Computed values

Q: What does r²SCAN give for CaPt3Al2 (No. 191)?
A: The nearest-neighbour bond length d(Pt–Al) is 2.53 angstrom and the nearest-neighbour bond length d(Ca–Al) is 3.23 angstrom.

Q: What does r²SCAN give for EuAuAl (No. 62)?
A: The nearest-neighbour bond length d(Au–Al) is 2.68 angstrom and the nearest-neighbour bond length d(Eu–Au) is 3.09 angstrom.

Q: What does r²SCAN give for GdPaRh2 (No. 11)?
A: The nearest-neighbour bond length d(Pa–Rh) is 2.65 angstrom and the nearest-neighbour bond length d(Gd–Rh) is 2.94 angstrom.

Q: What does r²SCAN give for Ca2Ir4GaSi3 (No. 115)?
A: The nearest-neighbour bond length d(Ir–Si) is 2.39 angstrom, the nearest-neighbour bond length d(Ir–Ga) is 2.47 angstrom and the nearest-neighbour bond length d(Ca–Ir) is 3.14 angstrom.

Q: What does r2SCAN+rVV10 give for C6H5F4NO3S (No. 14)?
A: The nearest-neighbour bond length d(C–H) is 1.08 angstrom, the nearest-neighbour bond length d(C–F) is 1.33 angstrom, the nearest-neighbour bond length d(C–N) is 1.33 angstrom, the nearest-neighbour bond length d(N–F) is 1.36 angstrom and the nearest-neighbour bond length d(O–S) is 1.45 angstrom.

Q: What does r²SCAN give for Y3Co4Ge13 (No. 223)?
A: The nearest-neighbour bond length d(Co–Ge) is 2.38 angstrom, the minimum Ge–Ge interatomic distance is 2.67 angstrom and the nearest-neighbour bond length d(Y–Ge) is 3.06 angstrom.

Q: What does r²SCAN give for Y6CuSe5 (C2/m)?
A: The nearest-neighbour bond length d(Y–Cu) is 2.74 angstrom and the nearest-neighbour bond length d(Y–Se) is 2.89 angstrom.

Task: estimate the r²SCAN result for NbPd2Ag (No. 123).
Answer: nearest-neighbour bond length d(Nb–Pd) 2.78 angstrom and minimum Ag–Ag interatomic distance 2.86 angstrom

Q: What does r2SCAN+U give for VS3O9 (No. 9)?
A: The nearest-neighbour bond length d(S–O) is 1.42 angstrom and the nearest-neighbour bond length d(V–O) is 2.05 angstrom.

Task: estimate the r2SCAN+rVV10 result for TlCuScBr6 (No. 5).
Answer: nearest-neighbour bond length d(Cu–Br) 2.41 angstrom, nearest-neighbour bond length d(Sc–Br) 2.60 angstrom and nearest-neighbour bond length d(Tl–Br) 3.19 angstrom

Task: estimate the r2SCAN+U result for KVHBP2O9 (No. 2).
Answer: nearest-neighbour bond length d(H–O) 0.97 angstrom, nearest-neighbour bond length d(B–O) 1.45 angstrom, nearest-neighbour bond length d(P–O) 1.51 angstrom, nearest-neighbour bond length d(V–O) 1.96 angstrom and nearest-neighbour bond length d(K–O) 2.79 angstrom

Task: estimate the r2SCAN+rVV10 result for LiHg2Br5 (No. 1).
Answer: nearest-neighbour bond length d(Hg–Br) 2.44 angstrom and nearest-neighbour bond length d(Li–Br) 2.68 angstrom

Task: estimate the r²SCAN result for Y2Pt9Cu (P4/mmm).
Answer: nearest-neighbour bond length d(Pt–Cu) 2.72 angstrom, minimum Pt–Pt interatomic distance 2.72 angstrom and nearest-neighbour bond length d(Y–Pt) 2.86 angstrom

Q: What does r²SCAN give for BaMgZnS3 (No. 63)?
A: The nearest-neighbour bond length d(Zn–S) is 2.29 angstrom, the nearest-neighbour bond length d(Mg–S) is 2.63 angstrom and the nearest-neighbour bond length d(Ba–S) is 3.19 angstrom.

Task: estimate the r²SCAN result for BaTi4N6 (No. 63).
Answer: nearest-neighbour bond length d(Ti–N) 1.88 angstrom and nearest-neighbour bond length d(Ba–N) 2.64 angstrom

Q: What does r²SCAN give for MgPdAgAl (No. 216)?
A: The nearest-neighbour bond length d(Mg–Ag) is 2.74 angstrom, the nearest-neighbour bond length d(Mg–Pd) is 2.74 angstrom and the nearest-neighbour bond length d(Pd–Al) is 2.74 angstrom.

Q: What does r²SCAN give for HfTi2Ir (Immm)?
A: The nearest-neighbour bond length d(Ti–Ir) is 2.74 angstrom and the nearest-neighbour bond length d(Hf–Ir) is 2.76 angstrom.

Q: What does r2SCAN+rVV10 give for (I2)(AsF6) (No. 12)?
A: The nearest-neighbour bond length d(As–F) is 1.72 angstrom and the minimum I–I interatomic distance is 2.60 angstrom.

Task: estimate the r²SCAN result for Cr4Fe5 (No. 139).
Answer: minimum Cr–Cr interatomic distance 2.40 angstrom and minimum Fe–Fe interatomic distance 2.46 angstrom

Task: estimate the r²SCAN result for C36 ZrFe2 (No. 194).
Answer: minimum Fe–Fe interatomic distance 2.50 angstrom and nearest-neighbour bond length d(Zr–Fe) 2.94 angstrom

Q: What does r2SCAN+rVV10 give for LaIn2Sb (No. 123)?
A: The minimum In–In interatomic distance is 3.31 angstrom and the nearest-neighbour bond length d(La–Sb) is 3.31 angstrom.

Q: What does r²SCAN give for Hf2Se3 (P21/m)?
A: The nearest-neighbour bond length d(Hf–Se) is 2.64 angstrom.

Task: estimate the r2SCAN+rVV10 result for C14H16O3 (P21/m).
Answer: nearest-neighbour bond length d(C–H) 1.08 angstrom, nearest-neighbour bond length d(C–O) 1.23 angstrom and minimum C–C interatomic distance 1.35 angstrom

Task: estimate the r2SCAN+rVV10 result for Rb4GeWSe6 (No. 1).
Answer: nearest-neighbour bond length d(W–Se) 2.32 angstrom, nearest-neighbour bond length d(Ge–Se) 2.35 angstrom and nearest-neighbour bond length d(Rb–Se) 3.36 angstrom

Task: estimate the r²SCAN result for Ba2Zn3Ge (No. 69).
Answer: nearest-neighbour bond length d(Zn–Ge) 2.52 angstrom and nearest-neighbour bond length d(Ba–Zn) 3.46 angstrom

Task: estimate the r²SCAN result for La3Mg2In (Cmmm).
Answer: nearest-neighbour bond length d(La–In) 3.41 angstrom and nearest-neighbour bond length d(La–Mg) 3.41 angstrom

Task: estimate the r²SCAN result for La2Pt4BiSb3 (No. 115).
Answer: nearest-neighbour bond length d(Pt–Sb) 2.58 angstrom, nearest-neighbour bond length d(Pt–Bi) 2.74 angstrom and nearest-neighbour bond length d(La–Pt) 3.39 angstrom

Task: estimate the r²SCAN result for Sc3Ni2Ga9 (No. 71).
Answer: nearest-neighbour bond length d(Ni–Ga) 2.43 angstrom, minimum Ga–Ga interatomic distance 2.46 angstrom, nearest-neighbour bond length d(Sc–Ni) 2.91 angstrom and nearest-neighbour bond length d(Sc–Ga) 2.94 angstrom

Task: estimate the r²SCAN result for TiRhAl (No. 194).
Answer: nearest-neighbour bond length d(Rh–Al) 2.54 angstrom and minimum Ti–Ti interatomic distance 2.62 angstrom

Q: What does r²SCAN give for LiGdSe2 (No. 141)?
A: The nearest-neighbour bond length d(Gd–Se) is 2.86 angstrom and the nearest-neighbour bond length d(Li–Se) is 2.86 angstrom.

Task: estimate the r²SCAN result for NaMg2RhH8 (No. 164).
Answer: nearest-neighbour bond length d(Rh–H) 1.64 angstrom, nearest-neighbour bond length d(Mg–H) 1.78 angstrom and nearest-neighbour bond length d(Na–H) 2.71 angstrom

Task: estimate the r²SCAN result for Bi3MnS6 (No. 11).
Answer: nearest-neighbour bond length d(Mn–S) 2.31 angstrom and nearest-neighbour bond length d(Bi–S) 2.55 angstrom